Computed values

Calculations on Mg3BeTe4 (space group P-43m) with PBEsol yield a computed band gap of 2.37 eV. Calculations on a two-dimensional (2D) nanosheet of Zr2Hf3SSe9 (space group Cm) (1 layer) with rVV10 yield an enthalpy of formation of -1.23 eV/atom. With HSE12s, we obtain for the (101) surface of PdFe4Hf5 (space group P4/mmm) (9.1 Å film) (remark: doubtful) an electron work function of 3.96 eV. With PBEsol, we obtain for the (101) surface of tetragonal CdAg2I4 (space group I-42m) (22.7 Å film) a CBM depth below vacuum of 4.02 eV. With PBEsol, we obtain for the point defect Pt_{Fe} (next to 12 Ni) in Ni8Fe3Mn (space group F222) (1 in 9) an energy of substitution of -0.05 eV. Calculations on Cl substituting for S in Ge6SSeTe4 (space group P3m1) (1 in 4) with rVV10 yield a computed widest band gap in the vicinity of the Fermi level of 0.446 eV and a computed highest occupied to lowest unoccupied eigenvalue gap of 0.000 eV. With LDA, we obtain for the neutral point defect V_{H} in Cs4HClBr2 (space group P2/m) (32-atom cell, from the pure elements) (remark: doubtful: it includes the strain energy of another functional's geometry) a defect formation energy of 0.12 eV. Calculations on the (100) surface of CoBaTe2O8 (space group C2/m) (12.7 Å film) with HSE06 yield a surface energy of 0.73 J/m2.